Relaxed structures from a DFT study of a free-standing 1.86 nm thick (110) film of CoSi (P213); 36 atomic layers, both faces Si-terminated and cut 0.58 Å above the next Co/Si layer

They can include metastable forms, forms that only their symmetry keeps from distorting, and reference structures, such as a clean host or a free molecule. Many lattices were held, and may come from another functional.

A film (24 Co and 24 Si atoms), relaxed in PBEsol:
48
Lattice="4.3833 0 0 0 6.1989 0 0 0 33.2" pbc="T T F"
Si 1.555 4.527 7.548
Si 0.634 2.099 8.087
Co 3.765 3.99 8.135
Co 2.784 1.634 8.759
Co 0.65 6.179 8.931
Si 2.89 5.678 9.47
Co 1.564 3.771 9.697
Si 3.7 3.11 10.212
Si 1.5 1.531 10.579
Co 3.749 0.895 11.172
Si 0.68 5.242 11.157
Co 2.82 4.652 11.822
Co 0.643 3.097 12.087
Co 1.557 0.656 12.712
Si 2.883 2.524 12.721
Si 3.698 0.002 13.295
Si 1.505 4.653 13.695
Si 0.685 2.128 14.276
Co 3.745 4.005 14.272
Co 2.828 1.549 14.921
Co 0.637 0 15.174
Co 1.553 3.746 15.825
Si 2.878 5.621 15.824
Si 3.696 3.1 16.402
Si 1.505 1.549 16.798
Co 3.744 0.903 17.375
Si 0.686 5.228 17.376
Co 2.829 4.649 18.026
Co 0.636 3.1 18.279
Co 1.553 0.644 18.928
Si 2.876 2.521 18.924
Si 3.697 6.195 19.505
Si 1.506 4.648 19.905
Si 0.691 2.125 20.479
Co 3.749 3.994 20.488
Co 2.835 1.552 21.113
Co 0.628 6.196 21.378
Co 1.557 3.754 22.028
Si 2.871 5.606 22.043
Si 3.692 3.118 22.621
Si 1.509 1.54 22.988
Co 3.756 0.878 23.503
Si 0.699 5.171 23.73
Co 2.842 4.669 24.269
Co 0.593 3.015 24.441
Co 1.573 0.659 25.065
Si 2.826 2.55 25.113
Si 3.747 0.122 25.652

A film (24 Co and 24 Si atoms), relaxed in r2SCAN:
48
Lattice="4.3833 0 0 0 6.1989 0 0 0 33.2" pbc="T T F"
Si 1.556 4.525 7.546
Si 0.634 2.101 8.089
Co 3.767 3.989 8.136
Co 2.783 1.634 8.763
Co 0.649 6.178 8.93
Si 2.889 5.674 9.471
Co 1.563 3.771 9.694
Si 3.702 3.107 10.216
Si 1.502 1.531 10.579
Co 3.751 0.895 11.172
Si 0.678 5.244 11.158
Co 2.818 4.652 11.822
Co 0.643 3.098 12.086
Co 1.557 0.657 12.711
Si 2.881 2.523 12.722
Si 3.699 0.002 13.298
Si 1.507 4.654 13.694
Si 0.683 2.13 14.276
Co 3.745 4.006 14.272
Co 2.828 1.549 14.921
Co 0.637 0 15.174
Co 1.553 3.747 15.825
Si 2.876 5.619 15.825
Si 3.698 3.1 16.404
Si 1.506 1.549 16.796
Co 3.745 0.903 17.375
Si 0.685 5.229 17.375
Co 2.829 4.649 18.026
Co 0.636 3.1 18.279
Co 1.554 0.643 18.928
Si 2.874 2.519 18.924
Si 3.699 6.194 19.506
Si 1.507 4.647 19.902
Si 0.69 2.126 20.478
Co 3.749 3.992 20.489
Co 2.835 1.551 21.114
Co 0.627 6.196 21.378
Co 1.559 3.754 22.028
Si 2.869 5.605 22.042
Si 3.693 3.119 22.621
Si 1.511 1.542 22.984
Co 3.755 0.878 23.506
Si 0.698 5.174 23.729
Co 2.841 4.67 24.27
Co 0.592 3.015 24.437
Co 1.576 0.66 25.064
Si 2.826 2.548 25.111
Si 3.748 0.124 25.654

A film (24 Co and 24 Si atoms, net moment 4.8 μB), relaxed in r2SCAN:
48
Lattice="4.3833 0 0 0 6.1989 0 0 0 33.2" pbc="T T F"
Si 1.542 4.51 7.526
Si 0.64 2.1 8.086
Co 3.756 3.958 8.142
Co 2.806 1.622 8.751
Co 0.661 6.184 8.936
Si 2.892 5.648 9.474
Co 1.566 3.761 9.695
Si 3.705 3.118 10.24
Si 1.492 1.547 10.586
Co 3.74 0.899 11.144
Si 0.68 5.245 11.164
Co 2.82 4.658 11.823
Co 0.647 3.107 12.099
Co 1.55 0.66 12.709
Si 2.88 2.527 12.726
Si 3.694 0.006 13.297
Si 1.508 4.659 13.698
Si 0.683 2.134 14.28
Co 3.745 4.01 14.275
Co 2.829 1.551 14.919
Co 0.637 0.003 15.173
Co 1.553 3.747 15.827
Si 2.877 5.62 15.825
Si 3.698 3.1 16.406
Si 1.506 1.549 16.794
Co 3.745 0.902 17.373
Si 0.685 5.229 17.375
Co 2.829 4.646 18.027
Co 0.638 3.099 18.281
Co 1.553 0.639 18.925
Si 2.875 2.515 18.92
Si 3.699 6.189 19.502
Si 1.503 4.643 19.903
Si 0.689 2.122 20.474
Co 3.742 3.99 20.491
Co 2.839 1.543 21.101
Co 0.629 6.19 21.377
Si 2.872 5.603 22.036
Co 1.548 3.75 22.056
Si 3.683 3.102 22.614
Si 1.513 1.531 22.96
Co 3.757 0.888 23.505
Si 0.7 5.2 23.726
Co 2.852 4.664 24.264
Co 0.614 3.027 24.449
Co 1.564 0.692 25.058
Si 2.832 2.549 25.114
Si 3.734 0.139 25.674
